Compound	Case	Functional	Remark	Result
a-InGaZnO (In:Ga:Zn = 5:1:6)	O atom (bonded to 3 In and 1 Zn; 3.41 Å from the defect) at interstitial H (charge -1; as H on metal; nearest metals In at 1.8 Å, In at 1.9 Å, In at 2.8 Å, Ga at 3.1 Å and In at 3.5 Å)	r2SCAN meta-GGA	such values missed their lab check; a learned potential made the glass; usually not the lowest form at this charge; includes a lasting rearrangement of the glass	¹⁷O NMR quadrupolar coupling parameter C_Q -2.12 MHz; electric field gradient asymmetry parameter 0.67
amorphous In2O3	O atom (bonded to 3 In; 3.08 Å from the defect) at an O vacancy with one H 3.3 Å away (charge -1; as H on metal; the missing O was bonded to 3 In; the metals nearest to the vacant site are In at 1.4 Å, In at 1.9 Å, In at 2.3 Å, In at 3.1 Å and In at 3.8 Å)	HSE06 on r²SCAN geometries	such values missed their lab check; a learned potential made the glass; metals trap two of the electrons, and in HSE06 such forms are almost never as stable as charge +1	¹⁷O NMR quadrupolar coupling parameter C_Q 4.06 MHz
amorphous Ga2O3	O atom (bonded to 3 Ga at 1.84 to 2.00 Å) (the highest in coupling of 3 such), defect-free, quenched sample 6	LAK on r²SCAN geometries	such values missed their lab check; a learned potential made the glass	¹⁷O NMR quadrupolar coupling parameter C_Q 5.87 MHz
a-InGaZnO (In:Ga:Zn = 2:3:1)	O atom (bonded to 2 In and 1 Zn at 1.88 to 2.16 Å), pristine structure from quench run 5	r²SCAN with semicore states	such values missed their lab check; a learned potential made the glass	¹⁷O NMR quadrupolar coupling parameter C_Q 2.68 MHz
amorphous gallium zinc oxide with an atomic Ga:Zn ratio of 1:5	O atom (bonded to 4 Zn; 3.75 Å from the defect) at interstitial H (charge -1; as H on metal; nearest metals Zn at 1.8 Å, Zn at 1.8 Å, Zn at 2.6 Å, Zn at 2.8 Å and Zn at 2.8 Å)	r2SCAN meta-GGA	such values missed their lab check; a learned potential made the glass; usually not the lowest form at this charge; the sign means little, as η is near 1	¹⁷O NMR quadrupolar coupling parameter C_Q 1.20 MHz; electric field gradient asymmetry parameter 0.96
amorphous InGaZnO₄ generated with a cooling rate of 3 K/ps	O atom (bonded to 2 In, 1 Ga and 1 Zn at 1.92 to 2.52 Å), pristine structure from quench run 6	r²SCAN with semicore states	such values missed their lab check; a learned potential made the glass	¹⁷O NMR quadrupolar coupling parameter C_Q -2.41 MHz
a-InGaZnO (In:Ga:Zn = 10:1:1)	O atom (bonded to 4 In at 2.13 to 2.35 Å), pristine structure from quench run 5	LAK on r²SCAN geometries	such values missed their lab check; a learned potential made the glass; the sign means little, as η is near 1	¹⁷O NMR quadrupolar coupling parameter C_Q -2.90 MHz
amorphous Ga-Zn oxide (Ga:Zn = 2:1)	O atom (bonded to 3 Ga at 1.83 to 1.98 Å), defect-free, quenched sample 8	r²SCAN with semicore states	such values missed their lab check; a learned potential made the glass	¹⁷O NMR quadrupolar coupling parameter C_Q 4.42 MHz
amorphous indium gallium oxide with an atomic In:Ga ratio of 2:1	O atom (bonded to 4 In; 3.60 Å from the defect) at an O vacancy (charge +2; the missing O was bonded to 1 In and 2 Ga; nearest metals Ga at 2.1 Å, Ga at 2.2 Å, In at 2.3 Å, Ga at 3.2 Å and In at 3.5 Å)	LAK on r²SCAN geometries	such values missed their lab check; a learned potential made the glass	¹⁷O NMR quadrupolar coupling parameter C_Q 1.19 MHz
amorphous In-Zn oxide (In:Zn = 2:1)	O atom (bonded to 3 In and 1 Zn; 3.46 Å from the defect) at an O vacancy (charge +2; the missing O was bonded to 1 In and 3 Zn; nearest metals Zn at 1.8 Å, Zn at 2.0 Å, In at 2.7 Å, Zn at 2.7 Å and In at 3.3 Å)	HSE06 on r²SCAN geometries	such values missed their lab check; a learned potential made the glass	¹⁷O NMR quadrupolar coupling parameter C_Q -3.58 MHz
a-InGaZnO (In:Ga:Zn = 2:1:3)	O atom (bonded to 1 Ga and 3 Zn; 2.73 Å from the defect) at interstitial H (charge +1; as a hydroxyl; nearest metals Zn at 2.4 Å, Ga at 2.4 Å, In at 2.4 Å, Zn at 2.6 Å and In at 2.7 Å)	LAK on r²SCAN geometries	such values missed their lab check; a learned potential made the glass; includes a lasting rearrangement of the glass	¹⁷O NMR quadrupolar coupling parameter C_Q 2.33 MHz
a-InGaZnO (In:Ga:Zn = 2:1:1)	O atom (bonded to 2 In and 1 Ga; 2.88 Å from the defect) at an O vacancy holding one H (charge -1; as H on metal; the missing O was bonded to 1 In, 1 Ga and 1 Zn; nearest metals Ga at 1.5 Å, In at 1.9 Å, Zn at 2.4 Å, Ga at 3.4 Å and Ga at 3.6 Å)	r2SCAN meta-GGA	such values missed their lab check; a learned potential made the glass; it may ionize in a larger cell; metals trap two of the electrons, and in HSE06 such forms are almost never as stable as charge +1	¹⁷O NMR quadrupolar coupling parameter C_Q 4.85 MHz; electric field gradient asymmetry parameter 0.40